compound, space group, method, volume [Å³ per atom]
Li2Ba2PBi, P-6m2, HSE06 hybrid DFT, 29.2
CoNiV2P4, "P-3m1, trigonal", r2SCAN meta-GGA, 12.7